{"formula": "ScAgCuSi", "sg": "F4̄3m", "xc": "r2SCAN meta-GGA", "density of states within about 0.2 eV of the Fermi energy [states/eV per atom]": 0.279, "average Fermi velocity [10⁵ m/s]": 8.083, "direction-averaged ωp [eV]": 5.633, "ρ0λ averaged over transport directions [10⁻¹⁶ Ω m²]": 12.76}
{"formula": "Cu₅Ge", "sg": "C2/m", "xc": "WC", "density of states within about 0.2 eV of the Fermi energy [states/eV per atom]": 0.308}